DFT results

According to PET-OMat-S (machine-learned potential), hexagonal LuCu₅ (P6/mmm) has a polycrystalline shear modulus in the Voigt-Reuss-Hill approximation of 44.69 GPa, a Young's modulus (Voigt–Reuss–Hill average) of 118.7 GPa, an elastic constant C11 of 172.3 GPa, an elastic constant C12 of 82.67 GPa, an elastic constant C13 of 81.93 GPa and an elastic constant C33 of 197.2 GPa. According to AM05, Y3PdIn5 (P-62m) (+1.5% uniaxial strain along [1-100]) has a DOS within ~0.2 eV of EF of 0.339 states/eV per atom. According to DFT (PBEsol), Sr4GaSi3 (Pmm2) (+0.5% uniaxial strain along [001]) has a DOS within ~0.2 eV of EF of 0.396 states/eV per atom, an E_strain of 0.128 meV/atom and a tension-positive uniaxial stress of 0.269 GPa. At the PET-OMat-S (machine-learned potential) level, cubic NbFe₄Co (F4̄3m) shows a min. optical phonon freq. at Γ (imag. as negative) of 125.1 cm-1. At the PBEsol+DMFT level, monoclinic BaLaNiSbO₆ (Cm) (at a pressure of 8 GPa) shows a largest paramagnetic-state d-shell local moment at long times of 1.851 Bohr magnetons and a largest instantaneous d-electron local moment of 1.894 Bohr magnetons. At the r2SCAN+D3(BJ) level, triclinic C₄Cl₄S₃ (P1̄) (remark: doubtful) shows a hole eff. mass (directional harmonic avg.) of 3.832 m₀. At the BEEF-vdW level, tetragonal Pt₄Ag₂InGa (P4/mmm) shows a formation energy of -0.30 eV per atom. According to r2SCAN meta-GGA, hexagonal W₃Co₂Al₃ (P6̄2m) (biaxially strained by +2.4% in the (112̄0) plane) has an ε⊥ (normal to the (112̄0) plane) of -2.565 %.